Simulation summary

aminated monoclinic HfO2(001), with 3.8 bridging NH2 and 3.8 bridging OH per nm², reaction N-H* + MoO2Cl2 → N-MoO2Cl* + HCl, 1.06 nm² cell, gas at 10 Pa by transition-state theory on HSE06-D3(BJ)//r²SCAN+rVV10 (remark: not checked against measurements; the slab has a lower form) → EA (Arrhenius) for volatile product desorption at 250 °C 0.53 eV, 250 °C desorption rate constant of the gaseous product, as log10(k/s⁻¹) 10.5
amorphous Ta2O5 with 4.7 OH per nm² plus the O-MoOF3* groups left by O-H* + MoOF4 → O-MoOF3* + HF, reaction MoOF3* + H2 → MoHOF2* + HF, 1.27 nm² surface unit cell, gas-phase pressure of 10 Pa by transition-state theory on r²SCAN+rVV10 (remark: not checked against measurements; one patch of a glass that a learned potential made; the precursor's own reaction is doubtful; the slab has a lower form; with estimated vibrations) → EA (Arrhenius) for volatile product desorption at 250 °C 0.39 eV, log10 of the pre-exponential of the product desorption step in s⁻¹ at 250 °C 16.0, 250 °C desorption rate constant of the gaseous product, as log10(k/s⁻¹) 12.2
bare Mo(110), reaction C6H5* + H2 → C6H6 + H* at a full inhibitor layer of C6H6 (bound by C6H6 → C6H5* + ½ H2; 2.6 per nm²), 1.54 nm² cell, gas at 10 Pa by transition-state theory on optB88-vdW//r²SCAN+rVV10 (remark: r2SCAN+rVV10 missed its lab check on layers' densities and losses) → EA (Arrhenius) for volatile product desorption at 250 °C 1.86 eV, 250 °C desorption rate constant of the gaseous product, as log10(k/s⁻¹) -0.5
a-MoO3 surface (4.1 OH nm⁻²) representing the native oxide of molybdenum, reaction O-H* + Ru(EtCp)2 → O-Ru(EtCp)* + EtCpH (Ru(EtCp)2 = bis(ethylcyclopentadienyl)ruthenium) at a full inhibitor layer of (dimethylamino)trimethylsilane (bound by SiMe3(NMe2) + H* → SiC3H9* + C2H7N; 2.7 per nm²), less one molecule per cell,, 1.46 nm² surface unit cell, gas-phase pressure of 10 Pa by transition-state theory on r²SCAN+rVV10 (remark: not checked against measurements; one patch of a glass that a learned potential made; with estimated vibrations) → EA (Arrhenius) for volatile product desorption at 250 °C 1.41 eV, log10 of the pre-exponential of the product desorption step in s⁻¹ at 250 °C 18.7, 250 °C desorption rate constant of the gaseous product, as log10(k/s⁻¹) 5.1
amorphous SiO2 with 4.1 OH per nm², reaction [C7H17NO2Si]H* + Ru(EtCp)2 → [C7H17NO2Si]Ru(EtCp)* + EtCpH (Ru(EtCp)2 = bis(ethylcyclopentadienyl)ruthenium) at a full inhibitor layer of (3-aminopropyl)triethoxysilane (bound by APTES + H* → SiC7H18NO2* + C2H6O; 1.4 per nm²), 1.45 nm² cell, gas at 10 Pa by transition-state theory on rev-vdW-DF2//r²SCAN+rVV10 (remark: not checked against measurements; one patch of a glass that a learned potential made; the separated products may be too high; the slab has a lower form; with estimated vibrations) → EA (Arrhenius) for volatile product desorption at 250 °C 0.99 eV, 250 °C desorption rate constant of the gaseous product, as log10(k/s⁻¹) 11.0
amorphous Al2O3 with 7.2 OH per nm², reaction O-H* + GaCl3 → O-GaCl2* + HCl, 1.11 nm² cell, gas at 10 Pa by transition-state theory on rev-vdW-DF2//r²SCAN+rVV10 (remark: not checked against measurements; one patch of a glass that a learned potential made; other bonds change too; the slab has a lower form) → EA (Arrhenius) for volatile product desorption at 250 °C 0.26 eV, 250 °C desorption rate constant of the gaseous product, as log10(k/s⁻¹) 12.5
model of the native oxide film on cobalt, wurtzite CoO(0001) with bridging OH at a surface density of 5.7 nm⁻², reaction Mo(cht)(CO)3 → C10H7MoO3* + H* (by C-H scission, and then H2O leaves to the gas, taking the surface's OH with it; Mo(cht)(CO)3 = tricarbonyl(cycloheptatriene)molybdenum), 1.40 nm² surface unit cell, gas-phase pressure of 10 Pa by transition-state theory on r²SCAN+rVV10 (remark: not checked against measurements) → EA (Arrhenius) for volatile product desorption at 250 °C 0.86 eV, log10 of the pre-exponential of the product desorption step in s⁻¹ at 250 °C 16.3, 250 °C desorption rate constant of the gaseous product, as log10(k/s⁻¹) 8.1
NH2/NH-terminated amorphous Si3N4 (4.3 NH2/nm², 4.3 NH/nm²), reaction Ru(tmm)(CO)3 → Ru(tmm)(CO)2* + CO (Ru(tmm)(CO)3 = tricarbonyl(trimethylenemethane)ruthenium) at a full inhibitor layer of phenol (bound by phenol → C6H5O* + H*; 1.7 per nm²), less one molecule per cell,, 1.16 nm² surface unit cell, gas-phase pressure of 10 Pa by transition-state theory on HSE06-D3(BJ)//r²SCAN+rVV10 (remark: not checked against measurements; its edge-sharing tetrahedra may be unusually reactive; one patch of a glass that a learned potential made; the slab has a lower form; with estimated vibrations) → EA (Arrhenius) for volatile product desorption at 250 °C 0.15 eV, 250 °C desorption rate constant of the gaseous product, as log10(k/s⁻¹) 12.8